DFT (PBE) predicts that K2LiVS4 (space group Fddd) has a hole eff. mass (directional harmonic avg.) of 1.998 m_e. DFT-LDA gives the magnesium zinc oxide MgZn<sub>5</sub>O<sub>6</sub> (space group Cm) (ε<sub>biax</sub> = -1.6% in the (001) plane) a hole eff. mass (directional harmonic avg.) of 0.564 m_e, an elastic strain energy of 3.308 meV/atom and an average in-plane stress (tensile positive) of -2.917 GPa. DFT (PBE) predicts that the lead mercury sulfide Pb<sub>4</sub>HgS<sub>5</sub> (space group I-4m2) (remark: doubtful) has a hole eff. mass (directional harmonic avg.) of 0.744 m_e. r2SCAN meta-GGA predicts that silica (SiO<sub>2</sub>) (space group C2/c) (uniaxial strain ε = -0.75% along [100]) (remark: doubtful) has a hole eff. mass (directional harmonic avg.) of 2.947 m_e. DFT (PBEsol) gives scandium tantalate (ScTaO<sub>4</sub>) (space group P-4m2) a hole eff. mass (directional harmonic avg.) of 1.201 m_e. DFT (PBE) gives LiZnPO4 (space group I-4) (-1% uniaxial strain along [001]) a hole eff. mass (directional harmonic avg.) of 2.829 m_e. WC predicts that ordered Ta<sub>0.25</sub>Nb<sub>0.75</sub>N (space group Pmm2) has a hole eff. mass (directional harmonic avg.) of 0.831 m_e. r2SCAN meta-GGA gives ordered ScIn<sub>0.5</sub>Ga<sub>0.5</sub>O<sub>3</sub> (space group R3) (uniaxial strain ε = +3% along [1-100]) (remark: doubtful) a hole eff. mass (directional harmonic avg.) of 1.994 m_e.